DFT results

Task: estimate the PBEsol+D3(BJ) result for a bromine substitutional on iodine in Cs2CaCl2I2 in I4/mmm (1 in 10) (remark: doubtful: it includes the strain energy of another functional's geometry).
Answer: energy of substitution -0.33 eV

Q: What does r²SCAN+rVV10 give for a sulfur substitutional on iodine in Sr2OI2 in Ibam (1 in 12) (remark: doubtful: it includes the strain energy of another functional's geometry)?
A: The energy of substitution is 2.13 eV.

Task: estimate the r²SCAN+SOC result for a calcium substitutional on strontium in SrAuSi in P-3m1 (1 in 18).
Answer: energy of substitution 0.10 eV

Q: What does DFT (PBEsol) give for a silicon substitutional on indium (site 2 of 2) in ordered In0.8Al0.2Sb in F222 (1 in 12) (remark: doubtful)?
A: The energy of substitution is 1.20 eV.

Task: estimate the r2SCAN meta-GGA result for a germanium substitutional on cobalt in L12 VCo3 (1 in 24).
Answer: energy of substitution -0.49 eV

Q: What does PET-OMat-S (machine-learned potential) give for a bismuth substitutional on silver in Ag2HgSnSe4 in Pmn21 (1 in 8)?
A: The energy of substitution is 0.71 eV.

Q: What does vdW-DF3-opt2 give for Na substituting for In in PtIn2 in Fm-3m (1 in 16) (remark: doubtful: it includes the strain energy of another functional's geometry)?
A: The energy of substitution is 0.28 eV.

Task: estimate the optPBE-vdW result for a hafnium substitutional on titanium (14-fold site) in Ti3Co4Zn in R-3m (1 in 12) (remark: doubtful: it includes the strain energy of another functional's geometry).
Answer: energy of substitution 0.13 eV

Q: What does HSE06 hybrid DFT give for a phosphorus substitutional on selenium in Cd3SeTe2 in Cc (1 in 6)?
A: The energy of substitution is 2.46 eV.

Q: What does WC give for a tantalum substitutional on tin in strontium orthostannate in P42/ncm (1 in 4) (remark: doubtful: it includes the strain energy of another functional's geometry)?
A: The energy of substitution is -3.62 eV.

Task: estimate the HSE06 hybrid DFT result for a mercury substitutional on indium (site 3 of 5) in In5N3P2 in Cm (1 in 15).
Answer: energy of substitution 1.18 eV

Q: What does PET-OMat-S+D3(BJ) (machine-learned potential) give for a bismuth substitutional on gallium (site 1 of 2) in gallium selenide in P-6m2 (1 in 16)?
A: The energy of substitution is 2.12 eV.

Q: What does DFT (PBEsol) give for a lead substitutional on tantalum in TaW in P4/nmm (1 in 16)?
A: The energy of substitution is 2.49 eV.

Q: What does DFT (PBEsol) give for an antimony substitutional on calcium in K2CaHfSe4 in P2/m (1 in 4)?
A: The energy of substitution is 3.90 eV.

Q: What does DFT (PBEsol) give for a copper substitutional on cobalt (8-fold site) in Fe2Co3 in I4/mmm (1 in 15)?
A: The energy of substitution is 0.62 eV.

Task: estimate the HSE06 hybrid DFT result for a phosphorus substitutional on tellurium in Zr6RuTe2 in P31m (1 in 6).
Answer: energy of substitution -0.84 eV